Calculated properties

Crystal	Symmetry	Case	Theory	Result
Zr3InC	Pm-3m	neutral interstitial B atom (B_i), 40-atom cell, from the pure elements	r²SCAN	defect formation enthalpy ΔH_f 0.24 eV
Y4CNSe2	P2/m	neutral Se vacancy (site 2 of 2), 32-atom cell	r²SCAN	D(E) averaged from about 0.4 eV below to about 0.4 eV above E_F 0.291 states/eV per atom